{"compound": "AlAu6La2", "space_group": "P-3m1", "system": "neutral Au on the La site, supercell of 27 atoms", "method": "DFT (r2SCAN)", "remark": "doubtful: the result may have an error that comes from the set-up or the analysis", "mean outward shift of the defect site's first shell of neighbours [Å]": -0.046}
{"compound": "Cu2RhTi", "space_group": "I4/mmm", "system": "(100) slab, 5.3 Å thin film", "method": "DFT-PBEsol", "surface energy [J/m2]": 2.46}
{"compound": "RuZr5", "space_group": "P4/mmm", "method": "DFT (LDA)", "calculated band gap [eV]": 0.00}
{"compound": "I5In4Tl", "space_group": "Immm", "method": "MACE-MPA-0 (machine-learned potential)", "remark": "without LO-TO splitting", "highest zone-center phonon [cm-1]": 85}
{"compound": "Al2CS", "space_group": "P-4m2", "system": "P substituting for C, 1 in 8", "method": "hybrid DFT (HSE06)", "remark": "doubtful: it includes the strain energy of another functional's geometry", "substitution energy [eV]": -0.59}
{"compound": "MgCu9In2", "space_group": "C2/m", "system": "neutral In-on-Cu antisite (site 3 of 3), 36-atom cell", "method": "DFT (r2SCAN)", "mean outward shift of the defect site's first shell of neighbours [Å]": 0.115, "largest shift of a host atom [Å]": 0.216}
{"compound": "MoNi4Pt", "space_group": "F-43m", "system": "neutral Mo on the Ni site, 24-atom supercell, referenced to the pure elements", "method": "r2SCAN+rVV10", "formation energy [eV]": 0.86}
{"compound": "In2ZnZr3", "space_group": "P4/mmm", "system": "Pb-on-In substitution, on 1 of 18 sublattice sites", "method": "MS-PBEl", "density of states within about 0.4 eV of the Fermi level [states/eV per atom]": 0.742}
{"compound": "CoCuIrRh", "space_group": "P3m1", "system": "(11-20) slab, 5.3 Å thin film", "method": "DFT-PBEsol", "work function [eV]": 4.84}
{"compound": "AgCl3Co", "space_group": "Cmc21", "method": "HSE06+D3", "remark": "not the ground state", "lattice constant a [Å]": 3.800, "lattice constant b [Å]": 20.62, "lattice constant c [Å]": 6.370, "density [g/cm³]": 3.634, "mean distance to the nearest neighbour [Å]": 2.343, "mean spacing of the layers [Å]": 10.31}
{"compound": "Al6As10Ga9P3Te2", "space_group": "P1", "system": "dopants close together", "method": "BEEF-vdW", "remark": "doubtful: it includes the strain energy of another functional's geometry", "interaction energy of the pair (negative for attraction) [eV]": 0.232}
{"compound": "Ag5Al2", "space_group": "I4/mmm", "method": "r2SCAN+D3(BJ)-ATM", "calculated band gap [eV]": 0.00}
{"compound": "AuSnZr6", "space_group": "Pm-3", "system": "neutral Zr-site vacancy, supercell of 32 atoms", "method": "hybrid DFT (HSE06)", "density of states within about 0.4 eV of the Fermi level [states/eV per atom]": 0.741}
{"compound": "C4Nb3Ta2", "space_group": "C2/m", "system": "neutral Nb on the Ta site, 27-atom supercell, referenced to the pure elements", "method": "GAM", "remark": "doubtful: it includes the strain energy of another functional's geometry", "formation energy [eV]": -0.03}
{"compound": "Pt3Ni", "space_group": "I4/mmm", "system": "(100) surface, 3.8 Å film", "method": "DFT-PBEsol", "magnetic moment [μB/atom]": 0.38}
{"compound": "MoSiTa", "space_group": "Ima2", "system": "(010) slab, 9.0 Å thin film", "method": "DFT-PBEsol", "work function [eV]": 4.06}